Calculated properties

Si(100)-(2×1), with one OH and one H on each dimer, and every OH on the same side of the row, reaction O-H* + InMe3 → O-InMe2* + CH4 (first ligand exchange), 1.18 nm² cell
functional: HSE06-D3(BJ)//r2SCAN+rVV10 with a ωB97M-V cluster correction
remark: r2SCAN+rVV10 missed its lab check on barriers
activation energy Ea measured from the adsorbed state: 0.79 eV
saddle-point energy relative to the reactant asymptote: -0.18 eV
reverse activation energy relative to the adsorbed products: 1.79 eV
overall energy barrier including desorption (largest rise from any state to a subsequent one): 0.79 eV

amorphous SiO2 with 4.1 OH per nm², carrying the product of O-H* + Mo(C6H6)2 → O-Mo(C6H6)(C6H6·H)*, reaction Mo(C6H6)(C6H6·H)* + H2 → Mo(C6H6·H)(H2)* + C6H6 (with further changes of bonds, with the co-reactant's H-H bond parted), in-plane cell area 1.45 nm²
functional: optB88-vdW//r2SCAN+rVV10
remark: not checked against measurements; a lower path may exist; from a constrained structure, not a true saddle; one patch of a glass that a learned potential made; the precursor's own reaction is doubtful; the slab has a lower form
activation barrier relative to the adsorbed state: 1.13 eV
ΔE‡ relative to the separated reactants: 1.02 eV